Q: What does DFT-LDA give for orthorhombic Cd3BiAs in Cmme, #67?
A: The average volume per atom is 26.4 Å^3/atom.

Q: What does Stillinger-Weber (force field) give for trigonal CdHgSe2 in P3m1, #156 (under biaxial strain of -1.5% in the (11-20) plane)?
A: The average volume per atom is 27.4 Å^3/atom.